DFT results

Compound  Symmetry  Functional  Result
K₂RbSbF₆  R3, rhombohedral  r2SCAN  distance to the next valence band 2.05 eV
CuI₂Cl  P2₁/m, monoclinic  r²SCAN+rVV10  electron mass within layers 1.6 m_e; electron density of states mass 2.7 m_e; effective density of conduction states at 300 K 1.1e+20 per cm³; distance to the next conduction band 0.12 eV; hole mass 2.4 m_e; hole mass within layers 3.4 m_e
Tl2CdUS4  P2/m  r²SCAN+rVV10  mean Bader charge (Tl) 0.60 e; mean Bader charge (Cd) 1.00 e; mean Bader charge (U) 2.10 e; mean Bader charge (S) -1.07 e
Pu₃LaBa₄O₁₂  Im3̄m, cubic  r2SCAN  computed band gap 0.00 eV
AlFe₂  C2/m, monoclinic  r2SCAN  interband ε2 (0.5 eV) 72; interband ε2 (0.75 eV) 42; interband ε2 (1 eV) 30; interband ε2 (1.25 eV) 23; interband ε2 (1.5 eV) 18; interband ε2 (2 eV) 15
ZnNiMg  I4mm, tetragonal  r2SCAN  states at the Fermi level 0.44 per eV per atom
Nb3Ru3Ge2Si  P31m  r2SCAN  formation energy -0.56 eV/atom
Sn₂PbBa₃O₉  P3̄m1, trigonal  r²SCAN with spin–orbit coupling  valence spin splitting 0.00 meV; valence spin splitting coefficient α 0.00 eV Å; conduction spin splitting 0.00 meV; conduction spin splitting coefficient α 0.00 eV Å
C₂₀H₃₈N₂O₈  P1̄, triclinic  r²SCAN+rVV10  volume 7.7 Å³/atom
Rb₂Sn₂NH₃  P2₁/c, monoclinic  r²SCAN+rVV10  energy above hull 0.0 meV/atom; cohesive energy 2.94 eV/atom; density 3.66 g/cm³; formation energy with spin-orbit coupling -0.387 eV/atom
Ca₅B₃O₉F  Cm, monoclinic  r2SCAN  mean electron effective mass 0.62 m_e
ScTi3Co4  P4/mmm  r2SCAN  magnetisation 0.30 T; spin polarisation at Fermi level 61 %